ZrSiO4 (space group I41/amd), N on O's site, net spin 1 μB at charge +4 and 2 μB at charge +3 / HSE06 (remark: it has rearranged away from the named sites; the same atoms are lower as another defect; one charge is never the lowest (negative U); one vibration describes it poorly; such values missed their lab check) / effective vibrational energy ħΩ of the charge +4 state along the +4/+3 configuration coordinate: 65 meV / dimensionless Huang–Rhys coupling constant S for the defect relaxing in charge state +3 from its charge +4 geometry: 5.4 / effective vibrational energy ħΩ of the charge +3 state along the +4/+3 configuration coordinate: 57 meV / emission FWHM at 0 K for electron capture in charge state +4: 0.41 eV
MgO (space group Fm-3m), Cr on Mg's site, net spin 2 μB at charge +2 and 3 μB at charge +1 / r2SCAN (remark: such values missed their lab check) / effective vibrational energy ħΩ of the charge +2 state along the +2/+1 configuration coordinate: 71 meV / structural relaxation energy of the q = +1 state from the atomic positions of the q = +2 state: 1.11 eV / dimensionless Huang–Rhys coupling constant S for the defect relaxing in charge state +1 from its charge +2 geometry: 14 / effective vibrational energy ħΩ of the charge +1 state along the +2/+1 configuration coordinate: 72 meV / emission FWHM at 0 K for electron capture in charge state +2: 0.71 eV
β-Si3N4 (space group P63/m), B on Si's site next to a vacancy of N, on the N site with 3 Si neighbours at a mean 1.73 Å, net spin 1 μB at charge +1 and 0 μB at charge 0 / r2SCAN (remark: one charge is never the lowest (negative U); such values missed their lab check) / effective vibrational energy ħΩ of the charge +1 state along the +1/0 configuration coordinate: 33 meV / structural relaxation energy of the q = 0 state from the atomic positions of the q = +1 state: 1.63 eV / dimensionless Huang–Rhys coupling constant S for the defect relaxing in charge state 0 from its charge +1 geometry: 33 / effective vibrational energy ħΩ of the charge 0 state along the +1/0 configuration coordinate: 46 meV / emission FWHM at 0 K for electron capture in charge state +1: 0.66 eV
m-ZrO₂, Sr replacing Zr, net spin moment: 0 μB for charge 0, 1 μB for charge -1, metastable defect configuration for charge -1 / r2SCAN (remark: one charge is never the lowest (negative U); one vibration describes it poorly; such values missed their lab check) / effective vibrational energy ħΩ of the charge 0 state along the 0/-1 configuration coordinate: 69 meV / effective vibrational energy ħΩ of the charge -1 state along the 0/-1 configuration coordinate: 38 meV
A-La₂O₃, N replacing O, net spin moment: 1 μB for charge +6, 0 μB for charge +5, metastable defect configuration for charge +5 / DD-r²SCAN (remark: it has rearranged away from the named sites; one charge is never the lowest (negative U); an unsure charge correction; such values missed their lab check) / effective vibrational energy ħΩ of the charge +6 state along the +6/+5 configuration coordinate: 33 meV / structural relaxation energy of the q = +5 state from the atomic positions of the q = +6 state: 1.79 eV / dimensionless Huang–Rhys coupling constant S for the defect relaxing in charge state +5 from its charge +6 geometry: 45 / effective vibrational energy ħΩ of the charge +5 state along the +6/+5 configuration coordinate: 36 meV / emission FWHM at 0 K for electron capture in charge state +6: 0.62 eV
HfO2 (space group Pca21), La on Hf's site, net spin 2 μB at charge +1 and 1 μB at charge 0, in a metastable form at charge 0 / HSE06 (remark: the same atoms are lower as another defect; such values missed their lab check) / effective vibrational energy ħΩ of the charge +1 state along the +1/0 configuration coordinate: 28 meV / structural relaxation energy of the q = 0 state from the atomic positions of the q = +1 state: 1.39 eV / dimensionless Huang–Rhys coupling constant S for the defect relaxing in charge state 0 from its charge +1 geometry: 39 / effective vibrational energy ħΩ of the charge 0 state along the +1/0 configuration coordinate: 31 meV
zinc-blende Si₀.₅Ge₀.₅ (space group No. 216), C-vacancy pair (C(Si)–Vac(Ge)), ordered alloy, total magnetic moment 0 μB for q = 0 and 1 μB for q = -1 / r2SCAN (remark: the same atoms are lower as another defect; the spin is unsure; may be a broken-symmetry spin state; such values missed their lab check) / effective vibrational energy ħΩ of the charge 0 state along the 0/-1 configuration coordinate: 12 meV / effective vibrational energy ħΩ of the charge -1 state along the 0/-1 configuration coordinate: 15 meV
InGaZnO₄ (space group No. 10), Ga-vacancy pair (Ga(Zn)–Vac(In)), cations ordered, In site, first shell of 6 O with mean distance 2.19 Å, m_tot = 1 μB at q = -1 and 0 μB at q = -2 / r2SCAN (remark: such values missed their lab check) / effective vibrational energy ħΩ of the charge -1 state along the -1/-2 configuration coordinate: 23 meV / structural relaxation energy of the q = -2 state from the atomic positions of the q = -1 state: 0.56 eV / dimensionless Huang–Rhys coupling constant S for the defect relaxing in charge state -2 from its charge -1 geometry: 13 / effective vibrational energy ħΩ of the charge -2 state along the -1/-2 configuration coordinate: 33 meV / emission FWHM at 0 K for electron capture in charge state -1: 0.42 eV
beta-Ga₂O₃, S-vacancy pair (S(O)–Vac(O)), 3-fold Ga-coordinated O site (mean distance 1.91 Å) and 4-fold Ga-coordinated O site (mean distance 2.01 Å), total magnetic moment 1 μB for q = +3 and 0 μB for q = +2 / r2SCAN (remark: one charge is never the lowest (negative U); the same atoms are lower as another defect; the pair isn't bound at some charges; one charge would lose its carrier to a band; such values missed their lab check) / effective vibrational energy ħΩ of the charge +3 state along the +3/+2 configuration coordinate: 28 meV / structural relaxation energy of the q = +2 state from the atomic positions of the q = +3 state: 1.18 eV / dimensionless Huang–Rhys coupling constant S for the defect relaxing in charge state +2 from its charge +3 geometry: 28 / effective vibrational energy ħΩ of the charge +2 state along the +3/+2 configuration coordinate: 37 meV / emission FWHM at 0 K for electron capture in charge state +3: 0.58 eV
α-quartz SiO₂ (space group No. 154), Mg-P pair (Mg(Si)–P(Si)), spin magnetic moments of 1 and 0 μB in charge states +2 and +1, respectively / r2SCAN (remark: it has rearranged away from the named sites; the spin is unsure; one charge would lose its carrier to a band; such values missed their lab check) / effective vibrational energy ħΩ of the charge +2 state along the +2/+1 configuration coordinate: 27 meV / structural relaxation energy of the q = +1 state from the atomic positions of the q = +2 state: 1.48 eV / dimensionless Huang–Rhys coupling constant S for the defect relaxing in charge state +1 from its charge +2 geometry: 38 / effective vibrational energy ħΩ of the charge +1 state along the +2/+1 configuration coordinate: 33 meV / emission FWHM at 0 K for electron capture in charge state +2: 0.66 eV
cubic Y₂O₃, vanadium replacing Y, on Y bonded to 6 O at 2.28 Å on average, magnetization 1 μB per cell at charge +3 and 0 μB per cell at charge +2 / r2SCAN (remark: one charge would lose its carrier to a band; such values missed their lab check) / effective vibrational energy ħΩ of the charge +3 state along the +3/+2 configuration coordinate: 25 meV / structural relaxation energy of the q = +2 state from the atomic positions of the q = +3 state: 1.18 eV / dimensionless Huang–Rhys coupling constant S for the defect relaxing in charge state +2 from its charge +3 geometry: 37 / effective vibrational energy ħΩ of the charge +2 state along the +3/+2 configuration coordinate: 27 meV / emission FWHM at 0 K for electron capture in charge state +3: 0.53 eV
anatase TiO2 (space group I41/amd), Zn on Ti's site, net spin 2 μB at charge +2 and 1 μB at charge +1 / r2SCAN (remark: the same atoms are lower as another defect; one charge would lose its carrier to a band; such values missed their lab check) / effective vibrational energy ħΩ of the charge +2 state along the +2/+1 configuration coordinate: 30 meV / structural relaxation energy of the q = +1 state from the atomic positions of the q = +2 state: 1.00 eV / dimensionless Huang–Rhys coupling constant S for the defect relaxing in charge state +1 from its charge +2 geometry: 20 / effective vibrational energy ħΩ of the charge +1 state along the +2/+1 configuration coordinate: 44 meV / emission FWHM at 0 K for electron capture in charge state +2: 0.61 eV
rutile SnO₂ (space group No. 136), Cr replacing Sn, spin magnetic moments of 2 and 1 μB in charge states +2 and +1, respectively / HSE06 (remark: the spin is unsure; such values missed their lab check) / effective vibrational energy ħΩ of the charge +2 state along the +2/+1 configuration coordinate: 26 meV / structural relaxation energy of the q = +1 state from the atomic positions of the q = +2 state: 1.22 eV / dimensionless Huang–Rhys coupling constant S for the defect relaxing in charge state +1 from its charge +2 geometry: 39 / effective vibrational energy ħΩ of the charge +1 state along the +2/+1 configuration coordinate: 26 meV / emission FWHM at 0 K for electron capture in charge state +2: 0.49 eV
zinc-blende GaAs (space group No. 216), Zn-vacancy pair (Zn(Ga)–Vac(Ga)), spin magnetic moments of 2 and 1 μB in charge states 0 and -1, respectively / r2SCAN (remark: the same atoms are lower as another defect; it has rearranged away from the named sites; the spin is unsure; one vibration describes it poorly; such values missed their lab check) / effective vibrational energy ħΩ of the charge 0 state along the 0/-1 configuration coordinate: 12 meV / dimensionless Huang–Rhys coupling constant S for the defect relaxing in charge state -1 from its charge 0 geometry: 45 / effective vibrational energy ħΩ of the charge -1 state along the 0/-1 configuration coordinate: 14 meV / emission FWHM at 0 K for electron capture in charge state 0: 0.07 eV
zinc-blende ZnSe (space group No. 216), P replacing Se, spin magnetic moments of 0 and 1 μB in charge states +1 and 0, respectively / HSE06 (remark: one vibration describes it poorly; such values missed their lab check) / effective vibrational energy ħΩ of the charge +1 state along the +1/0 configuration coordinate: 23 meV / dimensionless Huang–Rhys coupling constant S for the defect relaxing in charge state 0 from its charge +1 geometry: 130 / effective vibrational energy ħΩ of the charge 0 state along the +1/0 configuration coordinate: 20 meV
3C-GaP, Mn replacing Ga, spin magnetic moments of 4 and 5 μB in charge states 0 and -1, respectively / HISS (remark: such values missed their lab check) / effective vibrational energy ħΩ of the charge 0 state along the 0/-1 configuration coordinate: 19 meV / structural relaxation energy of the q = -1 state from the atomic positions of the q = 0 state: 0.12 eV / dimensionless Huang–Rhys coupling constant S for the defect relaxing in charge state -1 from its charge 0 geometry: 4.9 / effective vibrational energy ħΩ of the charge -1 state along the 0/-1 configuration coordinate: 22 meV / emission FWHM at 0 K for electron capture in charge state 0: 0.14 eV